Calculated properties

Task: estimate the rev-vdW-DF2 result for an ordered monolayer of the thiol C12H26S (R-SH → RS* + ½ H2, R = dodecyl) on bare (110)-oriented niobium surface (5.21 molecules per nm², 2 per cell).
Answer: number of gauche defects in the tails 0 per cell, ⟨N_bonds⟩ (molecule–surface) 4 per molecule and mean bond length between adsorbate S and surface Nb 2.65 Å

Q: What does rev-vdW-DF2 give for an ordered monolayer of the alcohol C8H18O (R-OH → RO* + H*, R = octyl, H* on a surface anion) on clean GaN(10-10) surface (3.04 molecules per nm², 1 per cell)?
A: The number of gauche defects in the tails is 0 per cell, the ⟨N_bonds⟩ (molecule–surface) is 1 per molecule and the O(molecule)–Ga(surface) bond length is 1.84 Å.

Task: estimate the rev-vdW-DF2 result for an ordered monolayer of the carboxylic acid C11H5F17O2 (R-COOH → RCOO* + H*, R = 1H,1H,2H,2H-perfluorodecyl, H* on a surface anion) on bare (010) facet of the β polymorph of Ga2O3 (2.91 molecules per nm², 2 per cell).
Answer: number of gauche defects in the tails 1 per cell, ⟨N_bonds⟩ (molecule–surface) 2 per molecule and mean bond length between adsorbate O and surface Ga 2.02 Å

Task: estimate the rev-vdW-DF2 result for an ordered monolayer of the carboxylic acid C5H10O2 (R-COOH → RCOO* + H*, R = butyl, H* on a surface anion) on clean AlN(10-10) surface (2.59 molecules per nm², 2 per cell).
Answer: number of gauche defects in the tails 0 per cell, ⟨N_bonds⟩ (molecule–surface) 2 per molecule and mean bond length between adsorbate O and surface Al 1.88 Å

Task: estimate the rev-vdW-DF2 result for an ordered monolayer of the carboxylic acid C7H5F9O2 (R-COOH → RCOO* + ½ H2, R = 1H,1H,2H,2H-perfluorohexyl) on clean TiN(100) surface (2.8 molecules per nm², 1 per cell).
Answer: number of gauche defects in the tails 0 per cell, ⟨N_bonds⟩ (molecule–surface) 2 per molecule and mean bond length between adsorbate O and surface Ti 2.08 Å

Task: estimate the rev-vdW-DF2 result for an ordered monolayer of the phosphonic acid C18H39O3P (R-PO(OH)2 → RPO3* + H2, R = octadecyl) on bare (0001)-oriented cobalt surface (4.76 molecules per nm², 1 per cell).
Answer: number of gauche defects in the tails 0 per cell, ⟨N_bonds⟩ (molecule–surface) 6 per molecule and mean bond length between adsorbate O and surface Co 2.10 Å

Task: estimate the rev-vdW-DF2 result for an ordered monolayer of the phosphonic acid C4H11O3P (R-PO(OH)2 → RPO3H* + ½ H2, R = butyl) on bare CoSi2(111), ending in a Si-Co-Si trilayer (4.1 molecules per nm², 2 per cell) (remark: a packing that reacted further is lower, so the layer may not last).
Answer: number of gauche defects in the tails 0 per cell, ⟨N_bonds⟩ (molecule–surface) 1.5 per molecule and mean bond length between adsorbate O and surface Si 1.78 Å

Q: What does rev-vdW-DF2 give for an ordered monolayer of the carboxylic acid C9H18O2 (R-COOH → RCOO* + H*, R = octyl, H* on a surface anion) on bare tetragonal SrTiO3(001), SrO-ended (4.95 molecules per nm², 3 per cell)?
A: The number of gauche defects in the tails is 0 per cell, the ⟨N_bonds⟩ (molecule–surface) is 3.33 per molecule and the mean bond length between adsorbate O and surface Sr is 2.67 Å.

Task: estimate the rev-vdW-DF2 result for an ordered monolayer of the phosphonic acid C6H6F9O3P (R-PO(OH)2 → RPO3H* + ½ H2, R = 1H,1H,2H,2H-perfluorohexyl) on bare Rh(111) (3.22 molecules per nm², 2 per cell).
Answer: number of gauche defects in the tails 0 per cell, ⟨N_bonds⟩ (molecule–surface) 2.5 per molecule and mean bond length between adsorbate O and surface Rh 2.20 Å

Q: What does rev-vdW-DF2 give for an ordered monolayer of the carboxylic acid C11H5F17O2 (R-COOH → RCOO* + ½ H2, R = 1H,1H,2H,2H-perfluorodecyl) on bare Ti(0001) (2.25 molecules per nm², 1 per cell) (remark: r2SCAN+rVV10's magnetism here may be an artefact; a carboxylate has bent over, and binds through its carbon too; without spin, though the layer may be magnetic)?
A: The number of gauche defects in the tails is 0 per cell, the ⟨N_bonds⟩ (molecule–surface) is 9 per molecule, the mean bond length between adsorbate O and surface Ti is 2.10 Å and the mean bond length between adsorbate C and surface Ti is 2.39 Å.

Q: What does rev-vdW-DF2 give for an ordered monolayer of the phosphonic acid C12H27O3P (R-PO(OH)2 → RPO3H* + H*, R = dodecyl, H* on a surface anion) on bare (1-102) surface of α-Al2O3 (4.11 molecules per nm², 1 per cell)?
A: The number of gauche defects in the tails is 0 per cell, the ⟨N_bonds⟩ (molecule–surface) is 2 per molecule and the mean bond length between adsorbate O and surface Al is 1.85 Å.

Task: estimate the rev-vdW-DF2 result for an ordered monolayer of the phosphonic acid C12H27O3P (R-PO(OH)2 → RPO3H* + ½ H2, R = dodecyl) on bare (110)-oriented copper surface (3.19 molecules per nm², 2 per cell).
Answer: number of gauche defects in the tails 0 per cell, ⟨N_bonds⟩ (molecule–surface) 3.5 per molecule and mean bond length between adsorbate O and surface Cu 2.13 Å

Task: estimate the rev-vdW-DF2 result for an ordered monolayer of the amine C10H6F17N (R-NH2 → RNH2*, R = 1H,1H,2H,2H-perfluorodecyl) on bare m-ZrO2(001) surface (3.73 molecules per nm², 1 per cell).
Answer: number of gauche defects in the tails 1 per cell, ⟨N_bonds⟩ (molecule–surface) 1 per molecule and N(molecule)–Zr(surface) bond length 2.38 Å

Q: What does rev-vdW-DF2 give for an ordered monolayer of the thiol C8H18S (R-SH → RS* + ½ H2, R = octyl) on bare (001) facet of the β polymorph of Mo2N (5.54 molecules per nm², 1 per cell) (remark: r2SCAN+rVV10's magnetism here may be an artefact)?
A: The number of gauche defects in the tails is 0 per cell, the ⟨N_bonds⟩ (molecule–surface) is 3 per molecule and the mean bond length between adsorbate S and surface Mo is 2.63 Å.